Computed values

Within rev-vdW-DF2, ordered Cs0.5Li1.5S in P-3m1, no. 164 is found to have a hole mass (harmonic mean over directions) of 2.729 m_e.